First-principles data

Compound & Case & Functional & Remark & Initial-state oxygen 1s core-electron binding energy minus its mean value in the film without defects [eV] & Initial-state ΔBE(O 1s) vs. the same atom without the defect [eV] \\
\hline
amorphous phase of In-Ga-Zn-O with 10:1:1 cation stoichiometry & O atom (of a hydroxyl; neighbours In at 2.13 Å (which has 6 O), In at 2.25 Å (6 O), In at 2.34 Å (6 O); H at 1.008 Å; 1.01 Å from the defect) at interstitial H (charge +1; as a hydroxyl; nearest metals Zn at 2.2 Å, In at 2.6 Å, In at 2.7 Å, In at 2.8 Å and In at 2.9 Å) & r²SCAN & not checked against measurements; a learned potential made the glass; without the cell's charged background, about 0.2 eV higher per unit of positive charge; with the core hole its sign may differ & 0.94 & 1.17 \\
amorphous phase of In-Ga-Zn-O with 2:1:1 cation stoichiometry & O atom (bonded to 1 In, 1 Ga and 1 Zn; 3.55 Å from the defect) at an O vacancy (charge +2; the missing O was bonded to 2 In and 2 Zn; nearest metals Zn at 2.2 Å, Zn at 2.4 Å, In at 2.5 Å, In at 2.7 Å and Ga at 2.9 Å) & r²SCAN & not checked against measurements; a learned potential made the glass; includes a lasting rearrangement of the glass; without the cell's charged background, about 0.2 eV higher per unit of positive charge; with the core hole its sign may differ & -0.02 & 0.02 \\
amorphous InGaZnO4 of low density (4.75 g/cm³) & O atom (bonded to 2 Ga and 1 Zn; 2.82 Å from the defect) at an O vacancy holding one H (charge -1; as H on metal; the missing O was bonded to 2 In and 1 Ga; nearest metals Ga at 1.7 Å, In at 2.6 Å, Ga at 3.2 Å, Zn at 3.3 Å and In at 3.5 Å) & r²SCAN & not checked against measurements; a learned potential made the glass; it may ionize in a larger cell; metals trap two of the electrons, and in HSE06 such forms are almost never as stable as charge +1; without the cell's charged background, about 0.2 eV higher per unit of positive charge; with the core hole its sign may differ & 0.08 & -0.06 \\
amorphous phase of In-Ga-Zn-O with 5:1:6 cation stoichiometry & O atom (bonded to 1 In and 3 Zn; 3.20 Å from the defect) at an O vacancy (charge +2; the missing O was bonded to 1 In, 1 Ga and 1 Zn; nearest metals Zn at 2.4 Å, Ga at 2.7 Å, In at 2.8 Å, Zn at 3.2 Å and Zn at 3.3 Å) & r²SCAN & not checked against measurements; a learned potential made the glass; without the cell's charged background, about 0.2 eV higher per unit of positive charge; with the core hole its sign may differ & 0.15 & -0.08 \\
amorphous Ga-Zn oxide (Ga:Zn = 1:5) & O atom (bonded to 3 Zn; 3.45 Å from the defect) at an O vacancy holding two H (charge +2; as one H on metal and a hydroxyl; the missing O was bonded to 4 Zn; nearest metals Zn at 2.1 Å, Zn at 2.2 Å, Zn at 2.3 Å, Zn at 2.8 Å and Zn at 3.7 Å) & r²SCAN & not checked against measurements; a learned potential made the glass; without the cell's charged background, about 0.2 eV higher per unit of positive charge; with the core hole its sign may differ & -0.84 & 0.10 \\
amorphous phase of In-Ga-Zn-O with 1:1:2 cation stoichiometry & O atom (of a hydroxyl; neighbours In at 2.08 Å (which has 5 O), In at 2.28 Å (4 O), Zn at 2.29 Å (5 O); H at 0.986 Å; 0.99 Å from the defect) at interstitial H (charge -1; as a hydroxyl; nearest metals Zn at 2.3 Å, In at 2.5 Å, In at 2.8 Å, Zn at 2.8 Å and Ga at 3.1 Å) & r²SCAN & not checked against measurements; a learned potential made the glass; it may ionize in a larger cell; metals trap two of the electrons, and in HSE06 such forms are almost never as stable as charge +1; includes a lasting rearrangement of the glass; without the cell's charged background, about 0.2 eV higher per unit of positive charge; with the core hole its sign may differ & 0.90 & 1.33 \\
glassy Ga2O3 & O atom (bonded to 3 Ga; 3.47 Å from the defect) at an O vacancy holding two H (charge +2; as one H on metal and a hydroxyl; the missing O was bonded to 4 Ga; nearest metals Ga at 1.8 Å, Ga at 2.1 Å, Ga at 2.2 Å, Ga at 2.4 Å and Ga at 3.3 Å) & r²SCAN & not checked against measurements; a learned potential made the glass; without the cell's charged background, about 0.2 eV higher per unit of positive charge; with the core hole its sign may differ & -0.02 & 0.08 \\
a-In-Ga-O (cation ratio In:Ga = 1:5) & O atom (bonded to 2 Ga; to 3 Ga without the defect; 2.01 Å from the defect) at an O vacancy (charge +2; the missing O was bonded to 4 Ga; nearest metals Ga at 2.2 Å, Ga at 2.2 Å, Ga at 2.5 Å, Ga at 2.7 Å and Ga at 3.5 Å) & r²SCAN & not checked against measurements; a learned potential made the glass; without the cell's charged background, about 0.2 eV higher per unit of positive charge; with the core hole its sign may differ & -0.83 & -0.89 \\
amorphous In-Zn oxide (In:Zn = 1:5) & O atom (bonded to 4 Zn; 3.97 Å from the defect) at an O vacancy (charge 0; the missing O was bonded to 4 Zn; nearest metals Zn at 1.7 Å, Zn at 1.9 Å, Zn at 2.1 Å, Zn at 2.8 Å and Zn at 2.9 Å) & r²SCAN & not checked against measurements; a learned potential made the glass; it may ionize in a larger cell; with the core hole its sign may differ & -0.32 & 0.03 \\
amorphous phase of In-Ga-Zn-O with 1:1:4 cation stoichiometry & O atom (bonded to 1 In and 3 Zn; 2.80 Å from the defect) at an O vacancy holding two H (charge 0; as two H on metals; the missing O was bonded to 4 Zn; nearest metals Zn at 1.9 Å, Zn at 2.0 Å, Zn at 2.1 Å, Zn at 2.1 Å and Zn at 3.7 Å) & r²SCAN & not checked against measurements; a learned potential made the glass; includes a lasting rearrangement of the glass; with the core hole its sign may differ & -0.26 & -0.10 \\
amorphous In-Zn oxide (In:Zn = 1:1) & O atom (of a hydroxyl; neighbours In at 2.19 Å (which has 5 O), In at 2.48 Å (6 O), In at 2.56 Å (6 O); H at 0.969 Å; 0.97 Å from the defect) at interstitial H (charge +1; as a hydroxyl; nearest metals Zn at 2.3 Å, Zn at 2.5 Å, In at 2.6 Å, Zn at 2.9 Å and In at 2.9 Å) & r²SCAN & not checked against measurements; a learned potential made the glass; without the cell's charged background, about 0.2 eV higher per unit of positive charge; with the core hole its sign may differ & 1.02 & 1.18 \\
amorphous phase of In-Ga-Zn-O with 4:1:1 cation stoichiometry & O atom (bonded to 2 In and 2 Ga; 2.98 Å from the defect) at an O vacancy (charge 0; the missing O was bonded to 2 In and 2 Ga; nearest metals Ga at 1.5 Å, Ga at 1.7 Å, In at 2.3 Å, In at 2.4 Å and Ga at 3.4 Å) & r²SCAN & not checked against measurements; a learned potential made the glass; the structure isn't a minimum in HSE06; with the core hole its sign may differ & 0.57 & -0.12 \\
amorphous phase of In-Ga-Zn-O with 5:1:3 cation stoichiometry & O atom (bonded to 2 In and 1 Ga; 2.43 Å from the defect) at an O vacancy holding two H (charge 0; as two H on metals; the missing O was bonded to 3 In and 1 Ga; nearest metals Ga at 1.9 Å, In at 2.3 Å, In at 2.3 Å, In at 2.4 Å and In at 3.5 Å) & r²SCAN & not checked against measurements; a learned potential made the glass; with the core hole its sign may differ & -0.33 & -0.28 \\
a-In-Zn-O (cation ratio In:Zn = 1:3) & O atom (bonded to 3 In; to 4 In without the defect; 2.76 Å from the defect) at an O vacancy holding two H (charge +2; as one H on metal and a hydroxyl; the missing O was bonded to 2 In and 2 Zn; nearest metals Zn at 1.8 Å, Zn at 2.3 Å, In at 2.5 Å, In at 2.6 Å and Zn at 2.8 Å) & r²SCAN & not checked against measurements; a learned potential made the glass; without the cell's charged background, about 0.2 eV higher per unit of positive charge; with the core hole its sign may differ & 0.18 & 0.15 \\
amorphous In2O3 & O atom (bonded to 3 In; 3.72 Å from the defect) at an O vacancy (charge +2; the missing O was bonded to 3 In; nearest metals In at 2.5 Å, In at 2.9 Å, In at 3.2 Å, In at 3.6 Å and In at 3.8 Å) & r²SCAN & not checked against measurements; a learned potential made the glass; includes a lasting rearrangement of the glass; without the cell's charged background, about 0.2 eV higher per unit of positive charge; with the core hole its sign may differ & 0.64 & -0.14 \\
amorphous phase of In-Ga-Zn-O with 2:3:1 cation stoichiometry & O atom (of a hydroxyl; neighbours Ga at 1.91 Å (which has 5 O), In at 2.16 Å (6 O); H at 0.979 Å; 0.98 Å from the defect) at interstitial H (charge +1; as a hydroxyl; nearest metals Ga at 2.4 Å, Ga at 2.7 Å, In at 2.7 Å, Zn at 2.8 Å and Ga at 2.9 Å) & r²SCAN & not checked against measurements; a learned potential made the glass; without the cell's charged background, about 0.2 eV higher per unit of positive charge; with the core hole its sign may differ & 0.59 & 1.32 \\
a-In-Ga-O (cation ratio In:Ga = 3:1) & O atom (bonded to 3 In and 1 Ga; 3.63 Å from the defect) at an O vacancy (charge 0; the missing O was bonded to 2 In and 1 Ga; nearest metals Ga at 1.6 Å, In at 2.0 Å, In at 2.6 Å, In at 2.9 Å and In at 3.7 Å) & r²SCAN & not checked against measurements; a learned potential made the glass; with the core hole its sign may differ & 0.46 & -0.12 \\
amorphous phase of In-Ga-Zn-O with 3:1:2 cation stoichiometry & O atom (bonded to 2 In and 1 Ga; 1.72 Å from the defect) at interstitial H (charge +1; as a hydroxyl; nearest metals Zn at 2.3 Å, Ga at 2.4 Å, Zn at 2.7 Å, In at 2.8 Å and Ga at 2.9 Å) & r²SCAN & not checked against measurements; a learned potential made the glass; without the cell's charged background, about 0.2 eV higher per unit of positive charge; with the core hole its sign may differ & 0.09 & 0.27 \\
a-In-Ga-O (cation ratio In:Ga = 2:1) & O atom (bonded to 2 In and 1 Ga; 2.95 Å from the defect) at an O vacancy holding two H (charge 0; as two H on metals; the missing O was bonded to 3 In and 1 Ga; nearest metals Ga at 1.9 Å, In at 2.2 Å, In at 2.3 Å, In at 2.5 Å and In at 3.4 Å) & r²SCAN & not checked against measurements; a learned potential made the glass; with the core hole its sign may differ & -0.48 & 0.11 \\
amorphous phase of In-Ga-Zn-O with 1:4:1 cation stoichiometry & O atom (bonded to 3 Ga; 2.66 Å from the defect) at interstitial H (charge -1; as a hydroxyl; nearest metals Ga at 2.4 Å, Ga at 2.4 Å, Ga at 2.4 Å, Ga at 2.5 Å and Ga at 2.8 Å) & r²SCAN & not checked against measurements; a learned potential made the glass; it may ionize in a larger cell; metals trap two of the electrons, and in HSE06 such forms are almost never as stable as charge +1; without the cell's charged background, about 0.2 eV higher per unit of positive charge; with the core hole its sign may differ & 0.89 & 0.14 \\
amorphous In-Ga oxide (In:Ga = 1:1) & O atom (bonded to 2 In and 1 Ga; 3.60 Å from the defect) at an O vacancy (charge +2; the missing O was bonded to 1 In and 2 Ga; nearest metals Ga at 2.3 Å, Ga at 2.3 Å, Ga at 2.6 Å, Ga at 2.8 Å and In at 3.1 Å) & r²SCAN & not checked against measurements; a learned potential made the glass; without the cell's charged background, about 0.2 eV higher per unit of positive charge; with the core hole its sign may differ & -0.05 & -0.09 \\
amorphous phase of In-Ga-Zn-O with 4:2:3 cation stoichiometry & O atom (bonded to 3 In; 2.89 Å from the defect) at interstitial H (charge +1; as a hydroxyl; nearest metals Zn at 2.4 Å, In at 2.4 Å, In at 2.7 Å, In at 2.8 Å and In at 3.0 Å) & r²SCAN & not checked against measurements; a learned potential made the glass; without the cell's charged background, about 0.2 eV higher per unit of positive charge; with the core hole its sign may differ & -0.30 & 0.18 \\
amorphous phase of In-Ga-Zn-O with 3:1:1 cation stoichiometry & O atom (bonded to 3 In and 1 Ga; to 3 In and 1 Zn without the defect; 2.04 Å from the defect) at an O vacancy holding one H (charge +1; as H on metal; the missing O was bonded to 2 In and 1 Ga; nearest metals Ga at 1.6 Å, In at 2.2 Å, In at 2.6 Å, In at 3.2 Å and In at 3.6 Å) & r²SCAN & not checked against measurements; a learned potential made the glass; without the cell's charged background, about 0.2 eV higher per unit of positive charge; with the core hole its sign may differ & 0.03 & 0.45 \\
amorphous phase of In-Ga-Zn-O with 1:3:6 cation stoichiometry & O atom (bonded to 1 In, 1 Ga and 1 Zn; 2.84 Å from the defect) at an O vacancy holding one H (charge -1; as H on metal; the missing O was bonded to 1 Ga and 2 Zn; nearest metals Ga at 1.5 Å, Zn at 1.7 Å, Zn at 1.8 Å, Zn at 2.7 Å and Ga at 3.3 Å) & r²SCAN & not checked against measurements; a learned potential made the glass; metals trap two of the electrons, and in HSE06 such forms are almost never as stable as charge +1; without the cell's charged background, about 0.2 eV higher per unit of positive charge; with the core hole its sign may differ & -0.21 & 0.21 \\
a-In-Ga-O (cation ratio In:Ga = 1:2) & O atom (bonded to 2 In and 1 Ga; 3.79 Å from the defect) at interstitial H (charge -1; as H on metal; nearest metals In at 1.8 Å, In at 2.0 Å, Ga at 2.8 Å, In at 3.0 Å and In at 3.6 Å) & r²SCAN & not checked against measurements; a learned potential made the glass; usually not the lowest form at this charge; includes a lasting rearrangement of the glass; without the cell's charged background, about 0.2 eV higher per unit of positive charge; with the core hole its sign may differ & 0.15 & -0.07 \\
amorphous phase of In-Ga-Zn-O with 2:2:1 cation stoichiometry & O atom (bonded to 2 In and 1 Zn; 3.73 Å from the defect) at interstitial H (charge -1; as a hydroxyl; nearest metals Ga at 2.3 Å, Ga at 2.8 Å, In at 2.9 Å, Zn at 2.9 Å and In at 3.3 Å) & r²SCAN & not checked against measurements; a learned potential made the glass; metals trap two of the electrons, and in HSE06 such forms are almost never as stable as charge +1; includes a lasting rearrangement of the glass; without the cell's charged background, about 0.2 eV higher per unit of positive charge; with the core hole its sign may differ & -0.54 & 0.12 \\
a-Ga-Zn-O (cation ratio Ga:Zn = 2:1) & O atom (bonded to 2 Ga and 1 Zn; 2.42 Å from the defect) at interstitial H (charge -1; as H on metal; nearest metals Ga at 1.6 Å, Ga at 1.9 Å, Ga at 2.6 Å, Zn at 2.7 Å and Zn at 3.2 Å) & r²SCAN & not checked against measurements; a learned potential made the glass; usually not the lowest form at this charge; without the cell's charged background, about 0.2 eV higher per unit of positive charge; with the core hole its sign may differ & -0.37 & -0.29 \\
amorphous phase of In-Ga-Zn-O with 1:2:1 cation stoichiometry & O atom (bonded to 2 Ga and 1 Zn; 3.47 Å from the defect) at an O vacancy holding one H (charge +1; as H on metal; the missing O was bonded to 3 Ga; nearest metals Ga at 1.7 Å, Ga at 2.7 Å, Zn at 3.2 Å, Ga at 3.3 Å and Zn at 3.5 Å) & r²SCAN & not checked against measurements; a learned potential made the glass; without the cell's charged background, about 0.2 eV higher per unit of positive charge; with the core hole its sign may differ & 0.82 & 0.33 \\
a-In-Zn-O (cation ratio In:Zn = 2:1) & O atom (bonded to 3 In; 2.81 Å from the defect) at interstitial H (charge -1; as H on metal; nearest metals In at 1.8 Å, In at 1.9 Å, Zn at 2.9 Å, In at 3.0 Å and Zn at 3.4 Å) & r²SCAN & not checked against measurements; a learned potential made the glass; usually not the lowest form at this charge; without the cell's charged background, about 0.2 eV higher per unit of positive charge; with the core hole its sign may differ & -0.20 & -0.06 \\
amorphous phase of In-Ga-Zn-O with 2:1:2 cation stoichiometry & O atom (bonded to 2 In and 2 Zn; 3.19 Å from the defect) at an O vacancy holding one H (charge +1; as H on metal; the missing O was bonded to 2 In and 2 Zn; nearest metals In at 2.1 Å, In at 2.3 Å, Zn at 2.5 Å, Zn at 3.1 Å and In at 3.7 Å) & r²SCAN & not checked against measurements; a learned potential made the glass; without the cell's charged background, about 0.2 eV higher per unit of positive charge; with the core hole its sign may differ & 0.34 & 0.28 \\